First-principles data

Task: estimate the r2SCAN result for ZnMg5TeS2Se3 (space group P1).
Answer: static relative permittivity 7.3

Task: estimate the M11-L result for MgZnS2 (space group I-42d).
Answer: calculated direct band gap 2.731 eV

Task: estimate the PET-OMAD-S (machine-learned potential) result for TaCuAg2Te4 (space group P-42m).
Answer: bulk modulus B 22 GPa

Task: estimate the MACE-MPA-0 (machine-learned potential) result for In2Ag2Sb (space group P-3m1).
Answer: ΔH_f 0.03 eV atom⁻¹